Calculated properties

Q: What does LAK on r²SCAN geometries give for an O atom (bonded to 3 Ga; 2.76 Å from the defect) at an O vacancy holding two H (charge +2; as one H on metal and a hydroxyl; the missing O was bonded to 1 In, 2 Ga and 1 Zn; nearest metals Ga at 1.8 Å, Ga at 2.3 Å, In at 2.4 Å, Zn at 2.8 Å and Ga at 3.4 Å) in amorphous In-Ga-Zn-O (In:Ga:Zn = 2:3:1) (remark: such values missed their lab check; a learned potential made the glass)?
A: The quadrupole coupling C_Q of ¹⁷O is 4.61 MHz.